Computed values

According to DFT-r2SCAN, BiCsTe₂ (space group R3̄m, no. 166) has an ε∞ (r2SCAN) of 9.93.
At the DFT-HSE06 level, ThLi₂N₂ (space group P3̄m1, no. 164) shows a calculated band-gap energy of 3.3 eV.
According to r2SCAN+rVV10, cubic antiperovskite Rb₃OBr has a calculated density of 3.66 g/cc, a signed distance to the hull of all other phases (positive above) of 20 meV atom⁻¹ and a crystal binding energy relative to isolated atoms of 2.82 eV per atom.
According to DFT-PBE, Pb₂CuCa₆P (space group P2₁/c, no. 14) has a ΔEf of -0.5 eV per atom.
According to HSE06 under pressure (with r2SCAN+rVV10's cells and pressures), Na₂K₃Se₄I (space group P6₃/mmc, no. 194) has a derivative of the HSE06 energy gap with respect to ln V of -0.02 eV and a dE_g/d ln V of the lowest direct gap (HSE06) of -0.02 eV.
Experiment gives NaNiO2 (C2/m) a density of 4.72 g/cm³ (monoclinic low-temperature form). At the DFT-r2SCAN level, monoclinic sodium nickel oxide shows a calculated density of 4.83 g/cc, a signed distance to the hull of all other phases (positive above) of -24 meV atom⁻¹ and a crystal binding energy relative to isolated atoms of 4.26 eV per atom.
At the DFT-r2SCAN level, Cs2SF6 (space group Fm-3m) shows a calculated density of 3.75 g/cc, a signed distance to the hull of all other phases (positive above) of 58 meV atom⁻¹ and a crystal binding energy relative to isolated atoms of 3.31 eV per atom.
According to DFT-PBE, LaGa2Sn2 (space group P4/nmm) has a ΔEf of -0.3 eV per atom.